{"compound": "Pd2Pt", "space_group": "P-3m1, #164", "system": "neutral point defect V_{Pd} (next to 9 Pd and 3 Pt), 24-atom host supercell, Pd-rich regime", "method": "PBE", "formation energy E_f [eV]": 1.0}
{"compound": "cubic GaP", "system": "neutral point defect Ga_{i}, 32-atom host supercell, P-rich regime", "method": "revPBE", "remark": "doubtful: it includes the strain energy of another functional's geometry", "formation energy E_f [eV]": 5.0}
{"compound": "AlYO3", "space_group": "R3, #146", "system": "neutral point defect Li_{i}, 40-atom host supercell, chemical potentials taken from the elemental phases", "method": "PBE", "formation energy E_f [eV]": 0.2}
{"compound": "Sb4Se3Te3", "space_group": "P-1", "system": "neutral Te vacancy (6-fold site), 30-atom cell, from the pure elements", "method": "PBEsol+D3(BJ)", "remark": "doubtful: it includes the strain energy of another functional's geometry", "formation energy E_f [eV]": 1.9}